Simulation summary

We ran rev-vdW-DF2 on the reaction HCN* → CH* + N* on Al/Cu-terminated θ-CuAl2(101) (remark: the surface itself rearranges) and found that its C–N distance in the transition state, breaking bond is 2.07 Å, its absolute value of the transition-state imaginary frequency, frozen slab is 257 cm-1, its Q_ads^TS (Bader, net) is -3.22 e and its ZPVE correction to the forward barrier height is -0.06 eV.